DFT results

Task: estimate the r²SCAN result for Pr2VO4(AsO4) [I-4m2].
Answer: formation energy -2.9 eV per atom

Q: What does r²SCAN give for ZnGaAlO4 [P4322]?
A: The formation energy is -2.5 eV per atom.

Task: estimate the r2SCAN+rVV10 result for RuTe2 [Pa-3].
Answer: formation energy -0.4 eV per atom
In experiments on it, the formation enthalpy is -179 kJ/mol (pyrite type, 298 K).

Task: estimate the PBEsol result for As3Sc4Te [Cmmm].
Answer: formation energy -1.4 eV per atom